DFT results

Formula & Symmetry & System & Functional & Remark & Highest optical phonon frequency at Γ [1/cm] \\
\hline
trigonal Sn2Ge4SeTe5 & P3m1, no. 156 & - & PET-MAD-S 1.6 (machine-learned potential) & without LO-TO splitting & 182 \\
cubic Ca2Ge & - & - & optB86b-vdW & without LO-TO splitting & 191 \\
trigonal CsMgSbBr6 & P312, no. 149 & external pressure of 1.5 GPa & BEEF-vdW & without LO-TO splitting & 246 \\
rhombohedral ordered Ga0.6Al0.4P0.4Sb0.6 & R3m, no. 160 & +1% isotropic strain within the (0001) plane & GGA-PBEsol & without LO-TO splitting & 369 \\